DFT results

[hybrid DFT (HSE06)] monoclinic Sn2CdMg3O8 [#6]: energy of mixing from Cd2SnO4 and Mg2SnO4 in the Pbam structure = 22.54 meV/atom